Simulation summary

crystal  space group  system  theory  result
La₅P₄Sb  #12  -  DFT (PBEsol)  density of states within about 0.2 eV of the Fermi level 0.165 states/eV per atom; shear modulus (Hill average) 41.02 GPa; Young's modulus (Hill average) 103.4 GPa; Poisson's ratio (Hill average) 0.261; longitudinal speed of sound in a polycrystal 4.766 km/s; transverse speed of sound in a polycrystal 2.712 km/s
Fe3Co2Ni3  P4mm  -  DFT (PBEsol)  volume 10.7 Å³/atom
CsCl₂  #139  -  HSE06 hybrid DFT  lattice constant a 4.877 Å; lattice constant c 21.63 Å
HfNb₂C₂  #12  Na on the Hf site, 1 out of 7  DFT (PBEsol)  density of states within about 0.4 eV of the Fermi level 0.420 states/eV per atom
Re2SeTe3  P-1  -  DFT (PBEsol)  computed widest gap near the Fermi level 0.419 eV; computed gap between filled and empty levels 0.419 eV
BaNiO3  P63mc  Hf substituting for Ba, 1 in 6  HSE06 hybrid DFT  computed widest gap near the Fermi level 2.192 eV; computed gap between filled and empty levels 0.141 eV; net spin moment of the cell 2 μB; largest spin moment on one atom 0.805 μB
Ir₅Co₃  #65  -  r2SCAN meta-GGA  density of states within about 0.4 eV of the Fermi level 1.097 states/eV per atom; spin polarisation near the Fermi level -16.49 %; largest spin moment on one atom 1.994 μB
KFeF3  Pm-3m  O substituting for F, 8.33% O  DFT (PBEsol)  density of states within about 0.4 eV of the Fermi level 0.541 states/eV per atom; spin polarisation near the Fermi level -96.64 %; net spin moment of the cell 17 μB